Computed values

VNi12Ge3 (Im-3m) by r²SCAN => volume 11.0 A^3/atom
SrSiO3 (Pm-3m), N on O's site by the study of a defect in HSE06 (with r2SCAN's lattice and size correction) => depth of the defect donor level from the conduction band edge (HSE06 hybrid functional) 3.59 eV, HSE06 acceptor ionisation energy of the defect, measured from the top of the valence band 1.97 eV, HSE06 trap depth of the deepest defect level, relative to the nearest band edge 1.97 eV
AlTeBr (Pnnm), (010) surface by r2SCAN+rVV10 => surface energy per unit area 0.11 J m⁻²
MgIn2N2 (R-3m), carriers: electrons by HSE06 (remark: or more) => minimum vertical separation between the two lowest conduction bands near the CBM (HSE06) 3 eV